Simulation summary

CdMgPb2Rb4 in C2/m, No. 12 by DFT-r2SCAN → electron effective mass m* 0.22 m_0
Al3Ge2ZnZr3 in P-62m, No. 189 by DFT-r2SCAN → occupation n_4s per Ge atom 1.2, EF-referenced center of mass of the occupied Ge 4s partial DOS -9.99 eV, occupation n_4p per Ge atom 3.0, EF-referenced center of mass of the occupied Ge 4p partial DOS -3.97 eV
AlWO4 in Cmmm by r²SCAN+U shifted to the HSE06 gap → refractive index na at 589 nm 2.47, index of refraction for b-polarized light (589 nm) 2.16, refractive index along the c axis at 589 nm 2.59
GePd5Sc6 in Immm, No. 71 by DFT-r2SCAN → heat of formation -0.89 eV/atom
Na3CuSb3 in C2/m by r²SCAN+rVV10 → bare plasma frequency ωpl 2.66 eV, rms Fermi velocity ⟨v_F²⟩^(1/2) 5.52 ×10⁵ m/s, λ × ρ0 39.0 ×10⁻¹⁶ Ω m², minimum plasma energy ħω_p 1.89 eV, ωp,max 3.51 eV, resistivity–mean free path product along the best axis 23.0 ×10⁻¹⁶ Ω m²
ZrRh6In5 in Cmmm by DFT-r2SCAN → average interband ε₂ between 800 and 2500 nm 25
C16H10AgClN4O6 in P-1, No. 2 by r²SCAN + spin-orbit coupling → band gap Eg including spin-orbit coupling (r2SCAN) 2.48 eV
Ba3Bi2 in I-42d, No. 122 by r²SCAN+rVV10 → Pugh's ratio B/G 1.61, longitudinal wave velocity 2.67 km/s, vt 1.56 km/s, average sound velocity 1.73 km/s, Debye temperature 144 K, glass limit of κ_lat 0.25 W/m-K
CFe2La2Si2 in C2/m, No. 12 by DFT-r2SCAN → zz component of the Si electric-field-gradient tensor in its principal axis system 3.93 ×10²¹ V/m², EFG asymmetry (Si) 0.69, zz component of the C electric-field-gradient tensor in its principal axis system -2.61 ×10²¹ V/m², EFG asymmetry (C) 0.18
Ca3N2Sn2 in P21/m, No. 11 by DFT-r2SCAN → imaginary part of the dielectric constant due to interband transitions at 3 eV 7.4, imaginary part of the dielectric constant due to interband transitions at 5 eV 5.9
Rh2ScSi3 in I4/mmm, No. 139 by DFT-r2SCAN → occupation n_3d per Sc atom 1.7, EF-referenced center of mass of the occupied Sc 3d partial DOS -2.04 eV, occupation n_4d per Rh atom 8.4, EF-referenced center of mass of the occupied Rh 4d partial DOS -3.45 eV, occupation n_3p per Si atom 2.8, EF-referenced center of mass of the occupied Si 3p partial DOS -3.81 eV
Sr2MgCu3As4 in P-4m2 by DFT-r2SCAN → occupation n_3d per Cu atom 9.8, EF-referenced center of mass of the occupied Cu 3d partial DOS -3.10 eV, occupation n_4s per As atom 1.8, EF-referenced center of mass of the occupied As 4s partial DOS -11.17 eV, occupation n_4p per As atom 4.4, EF-referenced center of mass of the occupied As 4p partial DOS -3.29 eV